Computed values

Formula; Case; Theory; Remark; Log10 of the uptake rate on TiSi2(001) over that on SiO2 (150 °C); Log10 of the uptake rate on TiSi2(001) over that on SiO2 (250 °C); Log10 of the uptake rate on TiSi2(001) over that on SiO2 (350 °C)
bare (001)-oriented C54 TiSi₂ compared to amorphous SiO₂ having 4.1 OH sites per square nanometer; initial uptake of bis(cyclopentadienyl)ruthenium with no inhibitor, p_precursor = 10 Pa; transition-state theory on r2SCAN+rVV10 (no better than guessing on published processes); "this method missed its lab check on sticking probabilities; first steps on ideal surfaces, not a film's selectivity; one patch of a glass that a learned potential made; the slab has a lower form; this approach missed its lab check on selectivity; uptake on TiSi2(001) may be too high"; 18.2; 14.6; 12.2